DFT results

InGa₃Al₃As₇ in Cm, monoclinic by DFT-PBEsol -> formation energy -0.3 eV/atom
cubic BaTiO₃ in Pm3̄m, cubic, +3.6% shear deformation between [001] and [110] by DFT-HSE06 -> calculated band gap 3.1 eV [observed: unstrained BaTiO3 (Pm-3m): band gap = 3.41 eV (thermal gap from high-temperature equilibrium conductivity (above 600 C), conductivity minimum vs PO2)]
Fe₃IrPtNi in P4mm, tetragonal by SevenNet-l3i5 (machine-learned potential) (remark: not the ground state) -> volume 13 Å³/atom
NiAl₂B₆ in C2/m, monoclinic by DFT-PBEsol -> mean distance from the Ni site to its 12 nearest neighbours 2.342 Å
wurtzite SiC, -0.75% (0001) biaxial strain by PBE0@PBE -> calculated smallest direct gap 5.850 eV [observed: unstrained SiC (cubic, F-43m): smallest direct gap = 6.0 eV (300 K)]
CaZn₂CdO₄ in Pm, monoclinic by HSE06@PBE -> calculated band gap 2.4 eV
TiCoPt2Al2 in Amm2 by PET-OMat-S (machine-learned potential) -> volume 14 Å³/atom
InB₅N₅P in P3m1, trigonal by DFT (LDA) -> density of states within about 0.4 eV of the Fermi level 0.145 states/eV per atom
Mn₄BAs₂ in P6̄2m, hexagonal by DFT-PBE -> largest spin moment on one atom 2.750 μB
Au4InBi in R3, -3% biaxial strain in the (0001) plane by rev-vdW-DF2 -> calculated band gap 0.0 eV
Hf₂SnO₆ in Immm, orthorhombic by DFT-PBE -> density 9.470 g/cm³, mean distance to the nearest neighbour 2.201 Å, lattice constant a 3.575 Å, lattice constant b 5.113 Å, lattice constant c 10.97 Å, mean distance from the Sn site to its 8 nearest neighbours 2.219 Å
Y3AlO6 in R3, -2.4% uniaxial strain along [11-20] by DFT-PBEsol (remark: doubtful) -> hole mass (harmonic mean over directions) 2.145 m_e
CrNbN₂ in R3̄m, rhombohedral by DFT-PBEsol -> magnetic moment 0.4 μB/atom
SrSeO₄ in F4̄3m, cubic by SevenNet-0 (machine-learned potential) -> formation energy -1.4 eV/atom [observed: SrSeO4 (P21/c): formation enthalpy = -1143 kJ/mol, or -1.974 eV/atom (298 K)]
AlB₃N₄ in C2/m, monoclinic by rVV10 -> volume 9 Å³/atom
HgInGaTe4 in I-4, +1.5% biaxial strain in the (001) plane by DFT (LDA) -> electron effective mass 0.06 m_e